Computed values

When Mn adatom at a close-packed V(110) step is calculated with r2SCAN+rVV10 (remark: the program warned about an electronic state; functionals disagree on its spin), the energy at the lower step edge relative to the terrace is -0.321 eV.
We ran RPBE on a single Ti adatom at a close-packed step of fcc Co(100) and found that its energy at the lower step edge relative to the terrace is -0.436 eV.
When a single Ni adatom at an A step (with a square microfacet) of Os(0001) is calculated with DFT-PBEsol, the energy at the lower step edge relative to the terrace is -1.097 eV.
We ran DFT-PBEsol on a single In adatom at a type-A step edge (square microfacet) of Cu(111) and found that its energy at the lower step edge relative to the terrace is -0.592 eV.
We ran RPBE on a single Sn adatom at a close-packed step of Nb(110) (remark: the slab's magnetism may be an artefact) and found that its energy at the lower step edge relative to the terrace is -0.936 eV.
When an adsorbed Rh monomer at a type-B step (triangular microfacet) on Au(111) is calculated with r2SCAN+rVV10 (remark: the adatom is metastable, as it's lower once it enters or rearranges the surface; functionals disagree on its spin), the energy at the lower step edge relative to the terrace is -0.916 eV.
We ran RPBE on a single Ir adatom at a type-A step edge (square microfacet) of Re(0001) and found that its energy at the lower step edge relative to the terrace is -1.095 eV.
When an adsorbed Bi monomer at a type-B step (triangular microfacet) on Al(111) is calculated with DFT-PBEsol, the energy at the lower step edge relative to the terrace is -0.415 eV.